{"formula": "Zn₇CaO₈", "sg": "P3m1", "xc": "PBEsol", "atomic volume [A^3/atom]": 12.3}
{"formula": "monoclinic aluminum niobate", "sg": "C2/m", "case": "-1% (001) biaxial strain", "xc": "SOGGA", "ΔE vs. the undeformed cell [meV per atom]": 3.239, "⟨σ_∥⟩ (tension positive) [GPa]": -4.116}
{"formula": "V₂WTaS₈", "sg": "Pmm2", "case": "+2.4% (010) biaxial strain", "xc": "HSE06+D3(BJ)", "net spin moment [μB per atom]": 0.23}
{"formula": "TlOsOCl₄", "sg": "C2/m", "xc": "LDA", "remark": "doubtful: it includes the strain energy of another functional's geometry", "formation energy [eV per atom]": -1.02}
{"formula": "HgCdBe₂Se₄", "sg": "I4̄", "xc": "PBEsol", "static refractive index n(0) averaged over directions": 2.824}
{"formula": "B₄N₃P", "sg": "Cm", "case": "-1% (001) biaxial strain", "xc": "vdW-DF2", "ΔE vs. the undeformed cell [meV per atom]": 3.231, "⟨σ_∥⟩ (tension positive) [GPa]": -6.634}
{"formula": "AuAgS₂", "sg": "C2/m", "xc": "rVV10", "θ_D from elastic constants [K]": 159.2}
{"formula": "SnPd₄", "sg": "Cmmm", "xc": "r2SCAN+rVV10", "density of states within about 0.2 eV of the Fermi energy [states/eV per atom]": 0.469}
{"formula": "Ge3Si", "sg": "P-4m2", "case": "at 8 GPa", "xc": "PET-OMat-S (machine-learned potential)", "direction-averaged lattice contribution to the thermal conductivity at room temperature [W/mK]": 51.53, "phonon thermal conductivity perpendicular to the c-axis at room temperature [W/mK]": 52.91, "c-axis lattice thermal conductivity at room temperature [W/mK]": 48.76, "average κ_L at room temperature (isotopically pure) [W/mK]": 58.33}
{"formula": "yttrium fluoroselenide", "sg": "P6₃mc", "xc": "SCAN", "electron effective mass m* [m₀]": 1.16}
{"formula": "Al₂GaIn₂N₅", "sg": "I4̄m2", "xc": "r2SCAN", "atomic volume [A^3/atom]": 12.5}
{"formula": "RbAu", "sg": "Fm-3m", "xc": "HSE06", "mass density [g cm⁻³]": 5.145, "average nearest-neighbor distance [Å]": 3.572, "unit-cell parameter a [Å]": 7.144, "average nearest-neighbor distance at the 6-coordinate Rb site [Å]": 3.572, "lab value": "RbAu (CsCl type, Pm-3m): density = 6.78 g/cm³"}
{"formula": "GaAgMgTe₃", "sg": "Cm", "xc": "SCAN", "calculated bandgap [eV]": 0.40}
{"formula": "TiHf₂N", "sg": "P6₃/mmc", "xc": "SevenNet-0 (machine-learned potential)", "atomic volume [A^3/atom]": 16.3}
{"formula": "MgLa2YN", "sg": "P4/mmm", "xc": "PBEsol", "formation energy [eV per atom]": -0.32}
{"formula": "LiNi7", "sg": "Fm-3m", "xc": "PBEsol", "density of states within about 0.2 eV of the Fermi energy [states/eV per atom]": 1.099, "electron spin polarization in an energy window around E_F [%]": -63.19, "Voigt–Reuss–Hill shear modulus [GPa]": 95.56, "Hill Young's modulus E_H [GPa]": 246.2, "elastic modulus C11 [GPa]": 266.4, "elastic modulus C12 [GPa]": 157.9}
{"formula": "RhMoTa₆", "sg": "Cmmm", "xc": "PET-MAD-S 1.6 (machine-learned potential)", "K_0 [GPa]": 167}
{"formula": "TiPdGeSi", "sg": "Pmn21", "xc": "PBEsol", "lowest zone-centre optic mode frequency (negative when imaginary) [1/cm]": 105.9}
{"formula": "CaZrGeO5", "sg": "C2/c", "xc": "DD-RSH-CAM", "calculated bandgap [eV]": 7.45}
{"formula": "Hf2GaSb3", "sg": "P-4m2", "case": "at 3 GPa", "xc": "rSCAN", "calculated bandgap [eV]": 0.00}
{"formula": "half-Heusler SnPtSc", "xc": "r2SCAN+SOC", "density of states within about 0.2 eV of the Fermi energy [states/eV per atom]": 0.797, "Fermi-surface average of v_F [10⁵ m/s]": 3.626}
{"formula": "GaMnInF₆", "sg": "P312", "case": "+1.5% (0001) biaxial strain", "xc": "r2SCAN+rVV10", "atomic volume [A^3/atom]": 16.2}
{"formula": "PbTe₃", "sg": "P4/mmm", "xc": "PBEsol", "atomic volume [A^3/atom]": 32.4}
{"formula": "Pt4Cu", "sg": "I4/m", "xc": "MACE-MPA-0 (machine-learned potential)", "atomic volume [A^3/atom]": 15.0}
{"formula": "AuNaTe", "sg": "P6₃mc", "xc": "PBEsol", "lowest zone-centre optic mode frequency (negative when imaginary) [1/cm]": 24.76}
{"formula": "Ti₂N₂S", "sg": "I4/mmm", "xc": "r2SCAN", "mass density [g cm⁻³]": 3.111, "average nearest-neighbor distance [Å]": 2.051, "unit-cell parameter a [Å]": 3.785, "c lattice constant [Å]": 11.61, "average nearest-neighbor distance at the 5-coordinate Ti site [Å]": 2.051}
{"formula": "Ga₃B₂Bi₅", "sg": "I4̄m2", "xc": "PBEsol", "atomic volume [A^3/atom]": 26.9}
{"formula": "Pt₃KCsSe₄", "sg": "Fmm2", "xc": "r2SCAN0", "calculated bandgap [eV]": 2.97}
{"formula": "AlAg₂", "sg": "Cm", "xc": "HSEsol", "density of states within about 0.2 eV of the Fermi energy [states/eV per atom]": 0.216}
{"formula": "Zn₂SSe", "sg": "I4̄2d", "xc": "DD-PBE0", "calculated bandgap [eV]": 2.89}
{"formula": "ZrSi2C3", "sg": "Imm2", "case": "-3.6% biaxial strain in the (100) plane", "xc": "PET-MAD-S 1.6 (machine-learned potential)", "atomic volume [A^3/atom]": 11.5}
{"formula": "Cr₄La₂Si₃GeC₂", "sg": "I4mm", "xc": "r2SCAN", "net spin moment [μB per atom]": 0.57}